Computed values

An O atom (bonded to 3 Ga; 2.33 Å from the defect) at interstitial H (charge +1; as a hydroxyl; nearest metals Ga at 2.4 Å, Ga at 2.5 Å, Ga at 2.5 Å, Ga at 2.6 Å and Zn at 2.8 Å) in underdense amorphous InGaZnO₄ of density 5.24 g/cm³ was studied in HSE06 on r2SCAN geometries (remark: such values missed their lab check; a learned potential made the glass), where its oxygen-17 quadrupolar coupling C_Q equals 6.32 MHz.
Within r²SCAN, an O atom (neighbours Zn at 1.88 Å (which has 3 O), Zn at 2.05 Å (5 O), In at 2.07 Å (4 O); H at 2.26 Å; 2.26 Å from the defect) at an O vacancy holding one H (charge -1; as H on metal; the missing O was bonded to 1 Ga and 2 Zn; nearest metals In at 1.6 Å, In at 1.8 Å, Zn at 1.9 Å, Zn at 3.5 Å and In at 3.6 Å) in amorphous In-Ga-Zn-O (In:Ga:Zn = 5:1:3) (remark: such values missed their lab check; a learned potential made the glass; it may ionize in a larger cell; metals trap two of the electrons, and in HSE06 such forms are almost never as stable as charge +1) is found to have an oxygen-17 quadrupolar coupling C_Q of 4.88 MHz and an asymmetry parameter η of the electric field gradient tensor of 0.54.
Within r2SCAN with semicore states, an O atom (bonded to 3 Ga at 1.83 to 2.07 Å) in amorphous In-Ga-Zn-O (In:Ga:Zn = 1:3:2) (non-defective cell, melt-quench realization 1) (remark: such values missed their lab check; a learned potential made the glass) is found to have an oxygen-17 quadrupolar coupling C_Q of 5.40 MHz.
An O atom (bonded to 2 In and 2 Zn at 1.98 to 2.40 Å) in amorphous In-Ga-Zn oxide (In:Ga:Zn = 4:2:3) (defect-free, quenched sample 4) was studied in r²SCAN (remark: such values missed their lab check; a learned potential made the glass), where its oxygen-17 quadrupolar coupling C_Q equals -2.17 MHz and its asymmetry parameter η of the electric field gradient tensor equals 0.24.
Within r²SCAN, an O atom (bonded to 1 In and 2 Ga; 2.71 Å from the defect) at an O vacancy holding one H (charge +1; as H on metal; the missing O was bonded to 2 In and 1 Ga; nearest metals Ga at 1.7 Å, In at 2.1 Å, In at 3.3 Å, In at 3.5 Å and Ga at 3.6 Å) in amorphous In-Ga-Zn-O (In:Ga:Zn = 2:3:1) (remark: such values missed their lab check; a learned potential made the glass) is found to have an oxygen-17 quadrupolar coupling C_Q of 5.26 MHz and an asymmetry parameter η of the electric field gradient tensor of 0.28.
Within HSE06 on r2SCAN geometries, an O atom (bonded to 3 Ga; 2.86 Å from the defect) at an O vacancy holding one H (charge +1; as H on metal; the missing O was bonded to 1 In and 3 Ga; nearest metals Ga at 2.0 Å, In at 2.3 Å, Ga at 2.4 Å, Ga at 2.9 Å and In at 3.6 Å) in amorphous In-Ga-O with In:Ga = 1:5 (remark: such values missed their lab check; a learned potential made the glass) is found to have an oxygen-17 quadrupolar coupling C_Q of 6.02 MHz.
Within r²SCAN, an O atom (neighbours Ga at 1.85 Å (which has 4 O), Zn at 1.93 Å (4 O), Zn at 1.96 Å (4 O); 2.81 Å from the defect) at interstitial H (charge -1; as H on metal; nearest metals Ga at 1.6 Å, Ga at 2.3 Å, Zn at 2.6 Å, Zn at 3.1 Å and Zn at 3.3 Å) in amorphous In-Ga-Zn-O (In:Ga:Zn = 1:3:6) (remark: such values missed their lab check; a learned potential made the glass; usually not the lowest form at this charge) is found to have an oxygen-17 quadrupolar coupling C_Q of 2.85 MHz and an asymmetry parameter η of the electric field gradient tensor of 0.20.
Within HSE06 on r2SCAN geometries, an O atom (bonded to 1 In and 3 Zn; 3.89 Å from the defect) at an O vacancy holding one H (charge -1; as H on metal; the missing O was bonded to 1 In and 3 Zn; nearest metals Zn at 1.5 Å, Zn at 1.8 Å, In at 2.0 Å, Zn at 2.5 Å and Zn at 3.1 Å) in amorphous In-Zn-O with In:Zn = 1:3 (remark: such values missed their lab check; a learned potential made the glass; it may ionize in a larger cell; metals trap two of the electrons, and in HSE06 such forms are almost never as stable as charge +1) is found to have an oxygen-17 quadrupolar coupling C_Q of 2.71 MHz.
Within HSE06 on r2SCAN geometries, an O atom (bonded to 2 In and 1 Ga; 2.72 Å from the defect) at an O vacancy holding two H (charge 0; as two H on metals; the missing O was bonded to 2 In and 1 Ga; nearest metals Ga at 1.8 Å, In at 2.1 Å, In at 2.4 Å, Ga at 3.4 Å and Zn at 3.5 Å) in amorphous In-Ga-Zn oxide (In:Ga:Zn = 3:1:2) (remark: such values missed their lab check; a learned potential made the glass) is found to have an oxygen-17 quadrupolar coupling C_Q of 3.06 MHz.
Within r²SCAN, an O atom (bonded to 4 In; 2.79 Å from the defect) at interstitial H (charge -1; as H on metal; nearest metals In at 1.9 Å, In at 2.2 Å, In at 2.6 Å, In at 3.2 Å and In at 3.3 Å) in amorphous In-Ga-Zn-O (In:Ga:Zn = 10:1:1) (remark: such values missed their lab check; a learned potential made the glass; usually not the lowest form at this charge) is found to have an oxygen-17 quadrupolar coupling C_Q of 2.23 MHz and an asymmetry parameter η of the electric field gradient tensor of 0.71.
Within LAK on r2SCAN geometries, an O atom (bonded to 3 Ga at 1.87 to 2.07 Å) in Ga₂O₃ in the amorphous phase (non-defective cell, melt-quench realization 4) (remark: such values missed their lab check; a learned potential made the glass) is found to have an oxygen-17 quadrupolar coupling C_Q of 5.61 MHz.
Within LAK on r2SCAN geometries, an O atom (bonded to 1 In, 1 Ga and 1 Zn; 2.97 Å from the defect) at an O vacancy holding one H (charge +1; as H on metal; the missing O was bonded to 1 In, 1 Ga and 2 Zn; nearest metals Zn at 1.9 Å, Zn at 1.9 Å, In at 2.3 Å, Ga at 2.9 Å and Ga at 3.6 Å) in amorphous In-Ga-Zn-O (In:Ga:Zn = 1:1:2) (remark: such values missed their lab check; a learned potential made the glass) is found to have an oxygen-17 quadrupolar coupling C_Q of 3.72 MHz.
An O atom (bonded to 4 In; 3.19 Å from the defect) at an O vacancy holding one H (charge +1; as H on metal; the missing O was bonded to 3 In; nearest metals In at 2.0 Å, In at 2.1 Å, In at 2.2 Å, In at 3.7 Å and In at 3.7 Å) in amorphous In-Ga oxide (In:Ga = 3:1) was studied in LAK on r2SCAN geometries (remark: such values missed their lab check; a learned potential made the glass), where its oxygen-17 quadrupolar coupling C_Q equals -0.80 MHz.
Within HSE06 on r2SCAN geometries, an O atom (bonded to 2 In and 2 Zn; to 2 In and 3 Zn without the defect; 3.43 Å from the defect) at interstitial H (charge +1; as a hydroxyl; nearest metals Zn at 2.4 Å, Zn at 2.6 Å, In at 2.6 Å, In at 2.8 Å and In at 3.0 Å) in amorphous In-Zn-O with In:Zn = 1:1 (remark: such values missed their lab check; a learned potential made the glass) is found to have an oxygen-17 quadrupolar coupling C_Q of -3.65 MHz.
An O atom (bonded to 1 Ga and 3 Zn; 2.49 Å from the defect) at an O vacancy holding two H (charge +2; as one H on metal and a hydroxyl; the missing O was bonded to 4 Zn; nearest metals Zn at 2.0 Å, Zn at 2.3 Å, Zn at 2.3 Å, Zn at 2.3 Å and Zn at 3.5 Å) in amorphous In-Ga-Zn-O (In:Ga:Zn = 1:1:4) was studied in LAK on r2SCAN geometries (remark: such values missed their lab check; a learned potential made the glass), where its oxygen-17 quadrupolar coupling C_Q equals 2.72 MHz.
An O atom (bonded to 2 In and 1 Ga; 3.41 Å from the defect) at interstitial H (charge -1; as a hydroxyl; nearest metals Zn at 2.3 Å, In at 2.6 Å, In at 2.7 Å, In at 3.0 Å and In at 3.0 Å) in amorphous In-Ga-Zn oxide (In:Ga:Zn = 2:1:1) was studied in r²SCAN (remark: such values missed their lab check; a learned potential made the glass; it may ionize in a larger cell; metals trap two of the electrons, and in HSE06 such forms are almost never as stable as charge +1), where its oxygen-17 quadrupolar coupling C_Q equals 5.27 MHz and its asymmetry parameter η of the electric field gradient tensor equals 0.72.